Y$_{4}$Al$_{3}$N$_{7}$ (space group #160) / r2SCAN (remark: without LO-TO splitting) / ω$_{max}$(Γ) 686 cm⁻¹
ZnTeO$_{4}$ (space group #13), under 8 GPa / HSE06 (remark: without LO-TO splitting) / ω$_{max}$(Γ) 854 cm⁻¹
TiTaCu (space group #129), at the lattice parameters of TiWCu / HSE06 / computed band gap 0.00 eV
Cd$_{3}$Sb$_{2}$ (space group #164), at the lattice parameters of In$_{3}$Sb$_{2}$ / HSE06 / electronic DOS in a window of about ±0.2 eV centered on the Fermi energy 0.324 states/eV per atom
HfPtS4 (space group P-3m1) / MN12-SX / computed band gap 1.50 eV
InAl5 (space group P4/mmm) / r2SCAN / c-axis resistivity–mean free path product 6.418 10⁻¹⁶ Ω m²
Cd5Ag (space group P-6m2) / HSE06 (remark: doubtful) / electronic DOS in a window of about ±0.2 eV centered on the Fermi energy 0.180 states/eV per atom
RhNiAl$_{2}$ (space group #123) / PBEsol / cell volume per atom 12.5 Å^3/atom